Simulation summary

According to DFT-r2SCAN, orthorhombic ordered Cd$_{0.5}$Hg$_{0.5}$S (No. 26) has a volume of 25.7 Å³/atom.